| Formula | Symmetry | Functional | Result |
|---|---|---|---|
| C₂₂H₂₈Cl₆O₉ | R3m, rhombohedral | r2SCAN+rVV10 | nearest neighbours (H–O) 0.99 Å; nearest neighbours (C–H) 1.08 Å; nearest neighbours (C–O) 1.42 Å; nearest neighbours (C–Cl) 1.78 Å |
| Ag₂Cu₂Cl₅ | P2₁/m, monoclinic | r2SCAN+rVV10 | nearest neighbours (Cu–Cl) 2.17 Å; nearest neighbours (Ag–Cl) 2.63 Å |
| FeAlO₂Cl₂ | Pmm2, orthorhombic | r2SCAN+U+rVV10 | nearest neighbours (Al–O) 1.89 Å; nearest neighbours (Fe–O) 1.94 Å; nearest neighbours (Al–Cl) 2.31 Å; nearest neighbours (Fe–Cl) 2.36 Å |
| C₃₆H₃₈N₄O₂ | C2, monoclinic | r2SCAN+rVV10 | nearest neighbours (H–N) 1.03 Å; nearest neighbours (C–H) 1.08 Å; nearest neighbours (C–N) 1.29 Å; nearest neighbours (C–O) 1.36 Å; nearest neighbours (C–C) 1.38 Å |
| CaPd₆Au₂ | P4₂/mnm, tetragonal | r2SCAN meta-GGA | nearest neighbours (Pd–Pd) 2.76 Å; nearest neighbours (Pd–Au) 2.78 Å; nearest neighbours (Ca–Pd) 2.87 Å |
| RaReF₆ | R-3m, rhombohedral | r2SCAN meta-GGA | nearest neighbours (Re–F) 1.96 Å; nearest neighbours (Ra–F) 2.86 Å |
| CoNi6Pt5 | Immm | r2SCAN meta-GGA | nearest neighbours (Ni–Pt) 2.53 Å; nearest neighbours (Co–Ni) 2.57 Å |
| Cd₂GeI₆ | R-3m, rhombohedral | r2SCAN+rVV10 | nearest neighbours (Cd–I) 2.99 Å; nearest neighbours (Ge–I) 3.00 Å |